1. ordered Sn₀.₅Ge₀.₅Te in Pm: PET-OMat-S (machine-learned potential) arithmetic mean of the Voigt and Reuss shear moduli 17.06 GPa, Young's modulus (Voigt–Reuss–Hill average) 43.29 GPa, ν_VRH 0.269, speed of sound (longitudinal, polycrystalline) 3.020 km s⁻¹, transverse sound velocity v_t of the polycrystalline aggregate 1.699 km s⁻¹, θ_D from elastic constants 178.5 K
2. ordered AlP₀.₆₂₅As₀.₃₇₅ in Pm: GFN1-xTB (tight binding) arithmetic mean of the Voigt and Reuss shear moduli 34.28 GPa, Young's modulus (Voigt–Reuss–Hill average) 88.21 GPa